First-principles data

Task: estimate the HISS result for C replacing Si near the SiO2/4H-SiC interfaces on both polar faces (model 3) (5.1 Å into the amorphous SiO2 from interface 1, the Si face, (0001), of 4H-SiC against SiO2, at a site bonded to 4 O) (remark: one site in one model; shallow levels aren't counted).
Answer: lowest-formation-energy charge state with the Fermi level at the valence band edge of 4H-SiC 0.00 e and stable charge q for a Fermi energy at the 4H-SiC conduction-band edge -1 e